LiNa$_4$At$_5$ in No. 166 was studied in r2SCAN+rVV10 shifted to the HSE06 gap, where its n$_∞$ equals 2.02, its electronic contribution to the dielectric constant equals 4.07, its 589 nm refractive index equals 2.10, its optical anisotropy Δn in the long-wavelength limit equals 0.001, its refractive-index anisotropy at 589 nm equals 0.001 and its Abbe number (ν$_d$) equals 17.